Task: estimate the PET-OMat-S (machine-learned potential) result for Ba2Mg6In in P-3m1.
Answer: lowest q = 0 optical phonon frequency ν_opt (minus sign if imaginary) 59.52 1/cm

Q: What does PET-MAD-S 1.6 (machine-learned potential) give for MoPd7 in I4/mmm?
A: The lowest q = 0 optical phonon frequency ν_opt (minus sign if imaginary) is 99.83 1/cm.

Q: What does SevenNet-l3i5 (machine-learned potential) give for BiGd2N in P4/nmm?
A: The lowest q = 0 optical phonon frequency ν_opt (minus sign if imaginary) is 34.70 1/cm.

Task: estimate the PET-OMat-S (machine-learned potential) result for Ge6HfPd6 in P6/mmm.
Answer: lowest q = 0 optical phonon frequency ν_opt (minus sign if imaginary) -84.68 1/cm

Q: What does PET-OMat-S (machine-learned potential) give for AuPt2Te6 in P-31m?
A: The lowest q = 0 optical phonon frequency ν_opt (minus sign if imaginary) is 53.07 1/cm.

Task: estimate the PET-OMAD-S (machine-learned potential) result for CdSSnTe in P21/m.
Answer: lowest q = 0 optical phonon frequency ν_opt (minus sign if imaginary) 40.35 1/cm

Q: What does MACE-MPA-0 (machine-learned potential) give for Ag5Ni3 in P2/m?
A: The lowest q = 0 optical phonon frequency ν_opt (minus sign if imaginary) is 45.85 1/cm.

Task: estimate the SevenNet-0 (machine-learned potential) result for Al3Ga2N3P2 in R3m.
Answer: lowest q = 0 optical phonon frequency ν_opt (minus sign if imaginary) 48.14 1/cm

Task: estimate the MEAM (force field) result for CrNi3 in P63/mmc (remark: not the ground state).
Answer: lowest q = 0 optical phonon frequency ν_opt (minus sign if imaginary) 136.5 1/cm

Task: estimate the HSE result for Cu2HfZn in P4/mmm (constrained to the TiCu2Zn lattice).
Answer: lowest q = 0 optical phonon frequency ν_opt (minus sign if imaginary) 120.1 1/cm

Q: What does rVV10 give for C6H8N2 in P21/c (P = 3 GPa)?
A: The lowest q = 0 optical phonon frequency ν_opt (minus sign if imaginary) is 89.20 1/cm.

Task: estimate the GGA-PBEsol result for MgPb3S3Se in R3m.
Answer: lowest q = 0 optical phonon frequency ν_opt (minus sign if imaginary) 41.07 1/cm, absorption edge at α = 10 μm⁻¹ 1.915 eV, 589 nm reflectivity 47.65 %, refractive index at 589 nm 5.286, k (589 nm) 0.938 and refractive index at 193 nm 1.324

Q: What does GGA-PBEsol give for Cr5Ta in Cmmm?
A: The lowest q = 0 optical phonon frequency ν_opt (minus sign if imaginary) is 149.8 1/cm.

Task: estimate the EAM (force field) result for Cu7Ni in I4/mmm.
Answer: lowest q = 0 optical phonon frequency ν_opt (minus sign if imaginary) 125.3 1/cm

Task: estimate the HSE03 result for AgGe2Nb in P4/nmm.
Answer: lowest q = 0 optical phonon frequency ν_opt (minus sign if imaginary) 48.10 1/cm

Q: What does SevenNet-l3i5 (machine-learned potential) give for Lu5PSe4 in I4/mmm?
A: The lowest q = 0 optical phonon frequency ν_opt (minus sign if imaginary) is 29.39 1/cm.